Computed values

Crystal & Symmetry & Case & expt. & Theory & Remark & E$_{form}$ [eV/atom] \\
\hline
GaSc$_{2}$Y$_{3}$N$_{6}$ & Pmm2 & - & - & r2SCAN & - & -1.68 \\
CsPdO6Br & P312 & - & - & SevenNet-l3i5 (machine-learned potential) & - & -0.28 \\
CoScC & P4$_{2}$/mmc & ferromagnetic order & - & PBEsol & - & -0.38 \\
Au3Sn & I4/mmm & - & - & r²SCAN+rVV10 & - & -0.02 \\
Pt$_{8}$SbP$_{2}$ & C2/m & - & - & PBEsol & - & -0.28 \\
MoMgBa$_{2}$O$_{6}$ & Fm$\bar{3}$m & - & - & AM05 & doubtful: it includes the strain energy of another functional's geometry & -2.61 \\
InZn$_{2}$Sb$_{2}$ & I4/mmm & - & - & HSE06 & - & 0.01 \\
chalcopyrite GaAgS$_{2}$ & I$\bar{4}$2d & - & formation enthalpy -302.8 kJ/mol (298 K, EMF) & PET-OMAD-S (machine-learned potential) & - & -0.52 \\
Ag2AlGaSe4 & I-4 & - & - & r2SCAN & - & -0.64 \\
SnCuO$_{3}$ & R$\bar{3}$ & - & - & PBEsol & - & -1.16 \\
HgGeSe & P3m1 & - & - & LDA & - & -0.10 \\
CsHBr$_{2}$ & I4/mcm & - & - & PBEsol & - & -1.20 \\